DFT results

PBEsol ΔSCF on HSE06 geometries run on monoclinic HfO2(001)/amorphous SiO2 stack, Hf atom (bonded to 5 O at 1.96 to 2.17 Å; 1.9 Å from the defect's centre; 1.7 Å into the monoclinic HfO2 from the interface) at an O vacancy (charge +1; spin moment 1 μB; 0.8 Å into the monoclinic HfO2 from the interface) in a stack (remark: atoms' shifts narrowly missed their lab check; one small model of the interface; the mean of any spin-split line; the frozen core made Hf's shifts 21% too large in test molecules) finished: Hf 4f binding energy shift with respect to the same atom without the defect = 0.61 eV